With hybrid DFT (HSE06), we obtain for Sr2ZnSb2 [Ibam] a cell volume per atom of 32.1 Å3/atom.